First-principles data

formula	symmetry	case	theory	remark	result
Y2RuAgC	P4/mmm, No. 123	copper substituting for silver, 1 in 6	GAM	doubtful: it includes the strain energy of another functional's geometry	substitution energy 0.2 eV
SrSb2	P21/m	-	r²SCAN	-	DOS within ~0.2 eV of EF 0.047 states/eV per atom